Computed values

formula  symmetry  system  theory  remark  result
anatase titanium(IV) oxide  -  Sc substitutional on Ti, spin-polarized, total moment 1 μB at charge state 0 and 0 μB at charge state -1  HISS  the same atoms are lower as another defect; the host also self-traps holes; such values missed their lab check  vertical photoionization energy (hole release from charge 0) 3.06 eV
tetragonal rutile tin(IV) oxide  -  C substitutional on O, M_tot = 0 μ_B at q = +4, M_tot = 1 μ_B at q = +3, metastable state at q = +3  HISS  it has rearranged away from the named sites; one charge is never the lowest (negative U); the same atoms are lower as another defect; an unsure charge correction; such values missed their lab check  vertical photoionization energy (electron release from charge +3) 2.12 eV; vertical emission energy if radiative (hole capture at charge +3) 1.94 eV
4H-carborundum  -  defect pair of a C-on-Si antisite defect and a vacancy on the Si sublattice, Si(h) and Si(k) sites, total magnetization 2 μ_B (q = -2) and 1 μ_B (q = -3)  DFT-HSE06  the spin is unsure; such energies were too low in their lab check  vertical photoionization energy (electron release from charge -3) 0.70 eV; vertical emission energy if radiative (hole capture at charge -3) 2.44 eV; vertical photoionization energy (hole release from charge -2) 3.12 eV
hexagonal lanthanum sesquioxide  -  Sr substitutional on La, spin-polarized, total moment 2 μB at charge state +1 and 1 μB at charge state 0  DFT-HSE06  the same atoms are lower as another defect; the host also self-traps holes; such energies were too low in their lab check  vertical photoionization energy (hole release from charge +1) 1.49 eV
m-hafnium(IV) oxide  -  defect pair of a Ti substitutional on Hf and interstitial H, M_tot = 1 μ_B at q = 0, M_tot = 0 μ_B at q = -1, metastable state at q = 0  HISS  one charge is never the lowest (negative U); a lower electronic state was found; such values missed their lab check  vertical photoionization energy (electron release from charge -1) 5.12 eV
beta-gallium sesquioxide  -  defect pair of a Zr substitutional on Ga and a vacancy on the O sublattice, Ga site with 6 O neighbours at a mean 2.00 Å and O site with 3 Ga neighbours at a mean 1.87 Å, magnetic moment 0 μ_B at q = +1 and 1 μ_B at q = 0  DFT-HSE06  the pair isn't bound at some charges; such energies were too low in their lab check  vertical photoionization energy (electron release from charge 0) 1.32 eV
α-aluminum(III) oxide  No. 167  defect pair of a Hf substitutional on Al and interstitial H, M_tot = 1 μ_B at q = -1, M_tot = 0 μ_B at q = -2, metastable state at q = -1  DD-r²SCAN  such values missed their lab check  vertical photoionization energy (electron release from charge -2) 3.83 eV; vertical emission energy if radiative (hole capture at charge -2) 6.32 eV
monoclinic zirconium(IV) oxide  -  interstitial N, M_tot = 0 μ_B at q = +5, M_tot = 1 μ_B at q = +4, metastable state at q = +5  DFT-r2SCAN  one charge is never the lowest (negative U); an unsure charge correction; one charge would lose its carrier to a band; the host also self-traps holes; such energies were too low in their lab check  vertical photoionization energy (hole release from charge +5) 1.17 eV
CuAu-type InGaAs2  -  Rh substitutional on Ga, spin-polarized, total moment 1 μB at charge state +1 and 2 μB at charge state 0  DFT-r2SCAN  the spin is unsure; such energies were too low in their lab check  vertical photoionization energy (electron release from charge 0) 0.20 eV; vertical emission energy if radiative (hole capture at charge 0) 0.10 eV
CaF2  Fm-3m  Y on Ca's site, net spin 1 μB at charge 0 and 0 μB at charge -1, in a metastable form at charge -1  HISS  one charge is never the lowest (negative U); one charge would lose its carrier to a band; such values missed their lab check  vertical photoionization energy (electron release from charge -1) 1.54 eV; vertical emission energy if radiative (hole capture at charge -1) 9.06 eV
bixbyite diindium trioxide  -  Re substitutional on In, In site type: 6 × O at mean 2.19 Å, spin polarization 1 μB at q = +3 and 2 μB at q = +2  DFT-r2SCAN  such energies were too low in their lab check  vertical photoionization energy (electron release from charge +2) 1.56 eV
cubic Y2O3  Ia-3  Zn on Y's site, on the Y site with 6 O neighbours at a mean 2.28 Å, net spin 3 μB at charge +2 and 2 μB at charge +1, in a metastable form at charge +1  DFT-HSE06  the same atoms are lower as another defect; the spin is unsure; the host also self-traps holes; such energies were too low in their lab check  vertical photoionization energy (hole release from charge +2) 1.58 eV
rhombohedral LaAlO3  R-3c  Co on Al's site, net spin 3 μB at charge -1 and 2 μB at charge -2  HISS  such values missed their lab check  vertical photoionization energy (electron release from charge -2) 1.31 eV; vertical emission energy if radiative (hole capture at charge -2) 4.85 eV
hafnium zirconate (HfZrO4)  No. 7  La substitutional on Hf, spin-polarized, total moment 3 μB at charge state +2 and 2 μB at charge state +1  DFT-r2SCAN  the same atoms are lower as another defect; the spin is unsure; one charge would lose its carrier to a band; the host also self-traps holes; such energies were too low in their lab check  vertical photoionization energy (hole release from charge +2) 0.55 eV
wurtzite aluminium nitride  No. 186  Se substitutional on N, spin-polarized, total moment 0 μB at charge state +1 and 1 μB at charge state 0  DFT-r2SCAN  such energies were too low in their lab check  vertical photoionization energy (electron release from charge 0) 1.70 eV; vertical emission energy if radiative (hole capture at charge 0) 3.21 eV
α-quartz SiO2  P3221  C on Si's site next to interstitial H, net spin 1 μB at charge 0 and 0 μB at charge -1, in a metastable form at charge -1  DFT-r2SCAN  it has rearranged away from the named sites; one charge is never the lowest (negative U); such energies were too low in their lab check  vertical photoionization energy (electron release from charge -1) 3.43 eV; vertical emission energy if radiative (hole capture at charge -1) 3.18 eV
cubic scandium sesquioxide  -  Al substitutional on Sc, Sc site type: 6 × O at mean 2.12 Å, spin polarization 0 μB at q = 0 and 1 μB at q = -1  DFT-r2SCAN  one charge would lose its carrier to a band; such energies were too low in their lab check  vertical photoionization energy (electron release from charge -1) 0.85 eV; vertical emission energy if radiative (hole capture at charge -1) 3.58 eV
α-quartz germanium(IV) oxide  No. 152  vacancy on the Ge sublattice, M_tot = 0 μ_B at q = -2, M_tot = 1 μ_B at q = -3, metastable state at q = -2  DD-r²SCAN  a lower electronic state was found; one charge is never the lowest (negative U); an unsure charge correction; such values missed their lab check  vertical photoionization energy (electron release from charge -3) 7.52 eV; vertical emission energy if radiative (hole capture at charge -3) 0.30 eV
monoclinic indium gallium zinc oxide (InGaZnO4)  No. 10  defect pair of a W substitutional on In and a vacancy on the Ga sublattice, cation-ordered model, 6-fold O-coordinated In site, mean neighbour distance 2.19 Å, spin moment 0 μB at charge 0 and 1 μB at charge -1, higher-energy local minimum at charge 0  DFT-r2SCAN  the same atoms are lower as another defect; one charge would lose its carrier to a band; such energies were too low in their lab check  vertical photoionization energy (electron release from charge -1) 0.69 eV; vertical emission energy if radiative (hole capture at charge -1) 1.10 eV
hexagonal gallium mononitride  -  defect pair of an As substitutional on N and a F substitutional on N, M_tot = 0 μ_B at q = +2, M_tot = 1 μ_B at q = +1, metastable state at q = +2  DD-r²SCAN  one charge is never the lowest (negative U); such values missed their lab check  vertical photoionization energy (electron release from charge +1) 2.53 eV; vertical emission energy if radiative (hole capture at charge +1) 1.16 eV
wurtzite BeO  P63mc  B on Be's site, net spin 0 μB at charge -1 and 1 μB at charge -2  DD-r²SCAN  it has rearranged away from the named sites; one charge is never the lowest (negative U); such values missed their lab check  vertical photoionization energy (electron release from charge -2) 4.45 eV; vertical emission energy if radiative (hole capture at charge -2) 7.26 eV